DFT results

compound; system; functional; remark; result
O_i near the a-HfO2/a-In3GaZn2O8 interface; 1.8 Å into the amorphous In3GaZn2O8 from interface 1, bonded to 1 Hf + 1 In + 1 O at charge +2, bonded to 2 Hf + 1 Zn at charge -2; HSE; "one site in one model; a metastable level; the glass itself may hold the carrier; its depth differs with its charge; this method missed its lab check"; "0/-1 CTL referenced to the VBM of amorphous In3GaZn2O8 2.02 eV; trap level (0/-1) below E_C of a-In3GaZn2O8 0.24 eV; 0/-1 CTL referenced to the VBM of amorphous HfO2 2.36 eV; trap level (0/-1) below E_C of a-HfO2 3.19 eV"
near-interface oxygen vacancy in a-Al2O3/a-In3GaZn2O8; 0.1 Å from interface 1 in a-In3GaZn2O8, coordinated by 1 Al, 1 Ga and 1 In; r²SCAN; "one site in one model; one charge is only metastable; the glass itself may hold the carrier; a lower structure may be missing; the same calculation in HSE06 missed its lab check"; +2/0 CTL referenced to the VBM of amorphous In3GaZn2O8 2.14 eV